| Formula | System | Method | Smallest Wiberg bond order among the Co–F bonds | WBI_max(Co–F) | Co–OH2 Wiberg bond index |
|---|---|---|---|---|---|
| monoanion [CoF<sub>4</sub>(H<sub>2</sub>O)<sub>2</sub>]⁻ in water solution | geometry: octahedral, multiplicity: 1 | ωB97M-V/SMD//B3LYP-D4 with no outer waters | 0.37 | 0.42 | 0.28 |